Q: What does r2SCAN meta-GGA give for the trigonal SrAlIO6(0001) surface (P-31c)?
A: The ionization energy is 4.33 eV.

Task: estimate the r2SCAN meta-GGA result for YNi2 (Fd-3m).
Answer: formation energy -0.37 eV per atom

Task: estimate the r2SCAN meta-GGA result for tetragonal Ti4WC4 (I4/m).
Answer: bulk modulus 237 GPa

Q: What does r2SCAN meta-GGA give for Sc2Tc3Fe (P63/mmc)?
A: The gain of a spin spiral over the lowest collinear order is 0.0 meV per magnetic atom, the twist of the spin spiral is 0 ° per nm and the angle from collinear of the spiral's nearest spins that turn is 0.00 °.

Task: estimate the r2SCAN meta-GGA result for cubic Ta2WRu (Fm-3m).
Answer: shear modulus 130 GPa and Young's modulus 335 GPa

Q: What does r2SCAN meta-GGA give for SrCa2P2 (P-3m1)?
A: The density is 2.66 g/cm³, the energy above competing phases is -41 meV/atom and the cohesive energy is 3.90 eV/atom.

Q: What does r2SCAN meta-GGA give for hexagonal NaBC (P63/mmc)?
A: The density is 2.68 g/cm³, the energy above competing phases is 24 meV/atom and the cohesive energy is 5.08 eV/atom.

Task: estimate the HSE06 hybrid DFT result for marcasite-type RuP2 (Pnnm).
Answer: calculated band gap 1.05 eV
In the lab, it shows an optical gap of 0.8 eV (298 K).

Task: estimate the r2SCAN+rVV10 result for the monoclinic Li2HfSe3(1 3 1) surface (C2/m).
Answer: surface energy 0.56 J/m²

Task: estimate the classical Monte Carlo in a field (on HSE06's couplings and r2SCAN+U's moments) result for NiMnSc2O6 (P21/c).
Answer: peak entropy change in 5 T per volume 119.8 mJ/(cm³ K) and peak entropy change in 5 T 23.8 J/(kg K)

Task: estimate the r2SCAN meta-GGA result for orthorhombic Cs2As3 (Fmmm).
Answer: energy to give off solid As 0.57 eV per As atom and mass that the first step gives off as As 15.3 %

Q: What does r2SCAN meta-GGA give for tetragonal NiPdGe (P4/nmm)?
A: The relative energy of the half-Heusler form is 210 meV per atom.

Q: What does r2SCAN meta-GGA give for rhombohedral Sc5Bi4Se (R-3m)?
A: The shear modulus is 39 GPa and the Young's modulus is 98 GPa.

Q: What does r2SCAN meta-GGA give for Laves phase Ti2Ni3Si?
A: The calculated band gap is 0.00 eV.

Task: estimate the r2SCAN meta-GGA result for tetragonal Mn5GeB2 (I4/mcm).
Answer: density 7.15 g/cm³, energy above competing phases 53 meV/atom, cohesive energy 4.31 eV/atom and states at Fermi level 0.57 per eV per atom

Q: What does r2SCAN meta-GGA give for the orthorhombic MnFeB2(1 1 1) surface (Amm2)?
A: The surface energy is 2.30 J/m².

Q: What does r2SCAN meta-GGA give for rhombohedral MgTi4Co5 (R-3m)?
A: The largest atomic moment is 1.34 μB, the magnetisation is 0.27 T, the size of the spin polarisation at Fermi level is 91 % and the lead of parallel spins over the best other order is 57 meV per magnetic atom.

Q: What does r2SCAN+U give for rhombohedral Ba3Mn2O8 (R-3m)?
A: The shear modulus is 35 GPa and the Young's modulus is 91 GPa.

Task: estimate the r2SCAN+U+rVV10 result for monoclinic Zn(IO3)2 (P21).
Answer: magnetic moment 0.00 μB per atom

Q: What does r2SCAN meta-GGA give for cubic Ta2MoOs (F-43m)?
A: The volume is 16.2 Å³ per atom.

Task: estimate the diffusion Monte Carlo on cohesion (with LDA's fixed nodes) result for anti-K2NiF4-type Ba4As2O.
Answer: cohesive energy by diffusion Monte Carlo 4.02 eV per atom

Task: estimate the r2SCAN meta-GGA result for orthorhombic V3C (Cmcm).
Answer: shear modulus 145 GPa and Young's modulus 366 GPa

Task: estimate the r2SCAN meta-GGA result for orthorhombic HfZrC (Imma).
Answer: formation energy -0.75 eV per atom

Task: estimate the HSE06 hybrid DFT result for tetragonal LiAg4F5 (I4).
Answer: calculated least direct gap 1.65 eV